Computed values

GaZr2Te4 [C2/m] by r²SCAN+rVV10 -> unscreened plasma energy of free electrons 2.83 eV, least unscreened plasma energy over polarisations 1.90 eV, lowest plasmon 16.52 eV, sunlight absorbed by an opaque piece 61 %, daylight through a 10 nm film 55 %, width of hyperbolic range 0.01 eV
tetragonal BaAc₂ZnO₅ [I4/mcm] by r2SCAN -> nearest neighbours (Zn–O) 1.96 Å, nearest neighbours (Ac–O) 2.43 Å, nearest neighbours (Ba–O) 2.92 Å
monoclinic Ag₄ZnIn [C2/m] by r2SCAN -> elastic constant (C44) 48.6 GPa, elastic constant (C55) 37.9 GPa, elastic constant (C66) 14.4 GPa, elastic constant (C15) 13.5 GPa, elastic constant (C25) 14.3 GPa, elastic constant (C35) -24.5 GPa
monoclinic NiP₄ [P2₁/c] by r2SCAN -> elastic constant (C46) -5.3 GPa
rhombohedral Ni₃Ga₂S₂ [R3̄m] by r2SCAN -> reflectance (450 nm) 41 %, reflectance (550 nm) 43 %, reflectance (633 nm) 45 %, reflectance (650 nm) 45 %
TiAl3 [P63/mmc] by r2SCAN -> states at the Fermi level per eV per atom of its element (Ti 3d) 1.27, states at the Fermi level per eV per atom of its element (Al 3p) 0.19
monoclinic Li₄CuOsO₆ [C2] by r2SCAN -> nearest neighbours (Os–O) 1.94 Å, nearest neighbours (Cu–O) 2.01 Å, nearest neighbours (Li–O) 2.05 Å
Ca2MgFeO6 [C2/m] by r²SCAN+U -> plasma frequency 1.54 eV, rms Fermi velocity 1.56 ×10⁵ m/s, resistivity times mean free path 34.9 ×10⁻¹⁶ Ω m², lowest plasma frequency 1.32 eV, highest plasma frequency 1.70 eV, resistivity times mean free path along best axis 30.5 ×10⁻¹⁶ Ω m²
LaCo3Cu2 [P6/mmm] by r2SCAN -> wavelength (dip in reflectance) 680 nm, reflectance (dip in reflectance) 55 %
rhombohedral ordered Rb₀.₅Na₀.₅SrBr₃ [R3] by r²SCAN+rVV10 -> field gradient Vzz (Rb) 2.75 ×10²¹ V/m², field gradient's asymmetry (Rb) 0.00, quadrupole coupling size (Rb) 8.87 MHz, highest NQR line (Rb) 4.44 MHz, field gradient Vzz (Na) 0.073 ×10²¹ V/m², field gradient's asymmetry (Na) 0.00
tetragonal LiCe₂AgO₂Te₂ [P4̄m2] by r2SCAN -> electrons per atom (filled shells, Ag 4d) 9.9, band centre from the valence band top (filled shells, Ag 4d) -5.16 eV, electrons per atom (filled shells, Ce 5d) 1.3, band centre from the valence band top (filled shells, Ce 5d) -4.70 eV, electrons per atom (filled shells, Ce 4f) 1.2, band centre from the valence band top (filled shells, Ce 4f) -0.45 eV
tetragonal LaFeRuP₂ [I4̄m2] by r2SCAN -> volume 17.0 Å³ per atom
tetragonal LiCaUF₈ [I4̄] by r²SCAN+U -> electrons per atom (filled shells, U 6d) 1.3, band centre from the valence band top (filled shells, U 6d) -4.65 eV, electrons per atom (filled shells, U 5f) 2.2, band centre from the valence band top (filled shells, U 5f) -2.26 eV, electrons per atom (filled shells, F 2p) 5.5, band centre from the valence band top (filled shells, F 2p) -3.32 eV
Ni2Sn5 [C2/c] by r2SCAN -> reflectance (450 nm) 65 %, reflectance (550 nm) 67 %, reflectance (633 nm) 70 %, reflectance (650 nm) 70 %
monoclinic CuZn₂Cl₆ [C2/c] by r²SCAN+U+rVV10 -> magnetisation 0.055 T
triclinic As₂Se₂S [P1̄] by r²SCAN+rVV10 -> electron density of states mass 1.2 m_e, effective density of conduction states at 300 K 3.2e+19 per cm³, distance to the next conduction band 0.16 eV, hole mass 0.99 m_e, hole density of states mass 1.9 m_e, effective density of valence states at 300 K 6.8e+19 per cm³
monoclinic Rb₂AcSbTe₄ [P2/m] by r²SCAN+rVV10 -> field gradient Vzz (Ac) 8.94 ×10²¹ V/m², field gradient's asymmetry (Ac) 0.71, field gradient Vzz (Sb) -2.70 ×10²¹ V/m², field gradient's asymmetry (Sb) 0.69, quadrupole coupling size (Sb) 35.4 MHz, highest NQR line (Sb) 9.86 MHz
rhombohedral Tl₂CaMnBr₆ [R3̄] by r²SCAN+U+rVV10 -> sizes of spin moments (with spin-orbit coupling, Mn) 4.55 μB
hexagonal Mg₁₄HfZn [P6̄m2] by r2SCAN -> states at the Fermi level 0.44 per eV per atom
rhombohedral TlBaI₃ [R3̄] by r²SCAN+rVV10 -> computed least direct gap with spin-orbit coupling 3.29 eV
monoclinic Y₂Co₂Si₂C [C2/m] by r2SCAN -> electrons per atom (filled shells, Y 4d) 2.2, electrons per atom (filled shells, Co 3d) 7.8, band centre from the Fermi level (filled shells, Co 3d) -2.57 eV, electrons per atom (filled shells, Si 3p) 3.0, band centre from the Fermi level (filled shells, Si 3p) -3.36 eV, electrons per atom (filled shells, C 2p) 3.2
Pd8Se [P-62m] by r2SCAN -> absorption of a small sphere in water (400 to 700 nm) 16 μm²/μm³, absorption of a small sphere in water (700 to 1350 nm) 2.9 μm²/μm³
monoclinic KVBrCl₆ [C2] by r²SCAN+rVV10 -> nearest neighbours (V–Cl) 2.22 Å, nearest neighbours (Br–Cl) 2.39 Å, nearest neighbours (K–Cl) 3.07 Å
triclinic Sc₄FeGa [P1̄] by r2SCAN -> electrons per atom (filled shells, Sc 3d) 1.8, band centre from the Fermi level (filled shells, Sc 3d) -1.35 eV, electrons per atom (filled shells, Fe 3d) 6.9, band centre from the Fermi level (filled shells, Fe 3d) -2.21 eV, electrons per atom (filled shells, Ga 4s) 1.3, band centre from the Fermi level (filled shells, Ga 4s) -6.29 eV
monoclinic C₁₂H₁₀AgN₃O₅ [C2] by r²SCAN+rVV10 -> field gradient Vzz (Ag) -17.6 ×10²¹ V/m², field gradient's asymmetry (Ag) 0.72
monoclinic Tl₂Ni(CN)₄ [P2₁/c] by r2SCAN -> bulk modulus 20 GPa
PaIBr [C2/m] by r²SCAN+rVV10 -> nearest neighbours (Pa–Br) 2.95 Å, nearest neighbours (Pa–I) 3.15 Å
monoclinic WO₂(SeO₃) [Cc] by r2SCAN -> hole mass (along c) 1.2 m_e, hole mass (along b) 1.6 m_e, hole mass (normal to the bc plane) 15 m_e
CaAuBi [R3m] by r²SCAN+rVV10 -> mean Bader charge (Ca) 1.43 e, mean Bader charge (Au) -1.02 e, mean Bader charge (Bi) -0.41 e
monoclinic Na₃BiMg₂O₆ [C2/m] by r²SCAN+SOC -> valence spin splitting 0.00 meV, valence spin splitting coefficient α 0.00 eV Å, conduction spin splitting 0.00 meV, conduction spin splitting coefficient α 0.00 eV Å
monoclinic Fe₂Ru₂Ir₅ [C2/m] by r2SCAN -> nearest neighbours (Fe–Ru) 2.62 Å, nearest neighbours (Fe–Ir) 2.63 Å, nearest neighbours (Ru–Ir) 2.64 Å
RhPd2Pt8 [C2/m] by r2SCAN -> states at the Fermi level 1.38 per eV per atom